Computed values

r2SCAN+D3(BJ)-ATM predicts that the (110) surface of Sc3Cu2 [P4/mmm] (9.1 Å film) has a D(E) averaged from about 0.2 eV below to about 0.2 eV above EF of 1.092 states/eV per atom.

optPBE-vdW gives a (001) film of AgFeO2 (about 10 Å thick (on the ordered crystal's own axes), with Na for the outermost Ag) a D(E) averaged from about 0.2 eV below to about 0.2 eV above EF of 0.372 states/eV per atom, a spin polarization near the Fermi level of -98.91 % and a highest spin moment of any atom of 2.549 μB.

DFT-r2SCAN predicts that the (110) face of monoclinic Au3Ag2In2 [C2/m, #12] (7.6 Å slab) has a D(E) averaged from about 0.2 eV below to about 0.2 eV above EF of 0.297 states/eV per atom.

DFT-PBEsol gives the (110) face of cubic LaYCu2 [Fm-3m, #225] (9.9 Å slab) a D(E) averaged from about 0.2 eV below to about 0.2 eV above EF of 0.906 states/eV per atom.

DFT-PBEsol gives a (110)-oriented slab of PdNiCu4 (t ≈ 9 Å, outermost Cu atoms replaced with Zn) (remark: doubtful) a D(E) averaged from about 0.2 eV below to about 0.2 eV above EF of 0.371 states/eV per atom.

DFT-PBEsol predicts that RhCo2 [P4/nmm] has a D(E) averaged from about 0.2 eV below to about 0.2 eV above EF of 1.307 states/eV per atom, a spin polarization near the Fermi level of -27.30 % and a highest spin moment of any atom of 1.700 μB.

AM05 gives a (11-20)-oriented slab of HgSnBi2 (approximately 9 Å thick, {110} in cubic notation) (remark: doubtful) a D(E) averaged from about 0.2 eV below to about 0.2 eV above EF of 0.611 states/eV per atom.

DFT-PBEsol gives a (0001)-oriented slab of Fe2Co3 (approximately 10 Å thick, {111} in cubic notation) (remark: not the ground state) a D(E) averaged from about 0.2 eV below to about 0.2 eV above EF of 1.376 states/eV per atom, a spin polarization near the Fermi level of -57.90 % and a highest spin moment of any atom of 2.313 μB.

DFT-HSE06 gives SrPd2Al [R-3m] a D(E) averaged from about 0.2 eV below to about 0.2 eV above EF of 0.374 states/eV per atom and a mean magnitude of the group velocity on the Fermi surface of 7.911 10⁵ m/s.

HISS+SOC gives the (001) face of cubic AgS2 [Pa-3, #205] (6.1 Å slab) a D(E) averaged from about 0.2 eV below to about 0.2 eV above EF of 0.649 states/eV per atom.

HSEsol gives HfCoSi2 [Cmcm] a D(E) averaged from about 0.2 eV below to about 0.2 eV above EF of 0.298 states/eV per atom.

DFT-HSE06 predicts that the (001) surface of In2Cu2Sn [C2/c] (8.6 Å film) has a D(E) averaged from about 0.2 eV below to about 0.2 eV above EF of 0.351 states/eV per atom.

DFT-HSE06 predicts that the (101) face of tetragonal TiNiSi2 [P4/nmm, #129] (9.8 Å slab) has a D(E) averaged from about 0.2 eV below to about 0.2 eV above EF of 0.422 states/eV per atom.

DFT-r2SCAN gives the (010) face of orthorhombic SrAgZn2In [Imm2, #44] (8.7 Å slab) a D(E) averaged from about 0.2 eV below to about 0.2 eV above EF of 0.442 states/eV per atom.

DFT-PBEsol gives tetragonal Ti2As [I4/mmm, #139] a D(E) averaged from about 0.2 eV below to about 0.2 eV above EF of 0.689 states/eV per atom.

WC predicts that hexagonal Ca2YGa6 [P6/mmm, #191] (remark: doubtful) has a D(E) averaged from about 0.2 eV below to about 0.2 eV above EF of 0.429 states/eV per atom.

DFT-PBEsol gives cubic Ta3V [Fm-3m, #225] a D(E) averaged from about 0.2 eV below to about 0.2 eV above EF of 1.479 states/eV per atom and a mean magnitude of the group velocity on the Fermi surface of 4.797 10⁵ m/s.

HSEsol predicts that the (100) face of tetragonal Ti2Ag [I4/mmm, #139] (7.3 Å slab) has a D(E) averaged from about 0.2 eV below to about 0.2 eV above EF of 0.680 states/eV per atom.

DFT-PBEsol gives monoclinic Ti2Nb3Ru5 [C2/m, #12] a D(E) averaged from about 0.2 eV below to about 0.2 eV above EF of 0.697 states/eV per atom, a shear modulus (VRH average) of 85.52 GPa, a modulus of elasticity (Hill average) of 230.0 GPa, a νH of 0.345, a longitudinal acoustic velocity (polycrystalline average) of 6.069 km s⁻¹ and a polycrystalline transverse sound velocity of 2.955 km s⁻¹.

DFT-r2SCAN gives a (110) film of PtZnIn (about 11 Å thick, with Al for the outermost In) a D(E) averaged from about 0.2 eV below to about 0.2 eV above EF of 0.441 states/eV per atom.

DFT-HSE06 gives the (11-20) face of hexagonal ScPtNiGa [P-6m2, #187] (8.3 Å slab) a D(E) averaged from about 0.2 eV below to about 0.2 eV above EF of 0.507 states/eV per atom.

DFT-r2SCAN gives the (11-20) face of rhombohedral Sc2SiSe [R-3m, #166] (11.3 Å slab) a D(E) averaged from about 0.2 eV below to about 0.2 eV above EF of 0.295 states/eV per atom.

DFT-HSE06 gives the (100) face of tetragonal SrCo2Sb2 [I4/mmm, #139] (8.6 Å slab) a D(E) averaged from about 0.2 eV below to about 0.2 eV above EF of 0.158 states/eV per atom, a spin polarization near the Fermi level of 78.43 % and a highest spin moment of any atom of 1.805 μB.

vdW-DF gives the (110) face of tetragonal V4W5 [I4/mmm, #139] (13.0 Å slab) a D(E) averaged from about 0.2 eV below to about 0.2 eV above EF of 0.790 states/eV per atom.